With DFT (r2SCAN), we obtain for Ba2VGa3O8 in P21 a magnetic moment of 0.14 μB per atom.

As measured, Ni3Fe (Cu3Au type, Pm-3m) has a saturation moment per atom of 1.2 μB (0 K, ordered state). Calculations on Ni3Fe intermetallic in C2/m with DFT (PBEsol) yield a magnetic moment of 1.11 μB per atom.

With DFT (LDA), we obtain for NiAs-type CrSb in P63/mmc (+2% uniaxial strain along [11-20], other dimensions held) a magnetic moment of 1.41 μB per atom.

As measured, CoPt (CuAu type, P4/mmm) has a saturation moment per atom of 1 μB (0 K, ordered state). Calculations on L11 CoPt with LAK yield a magnetic moment of 1.14 μB per atom.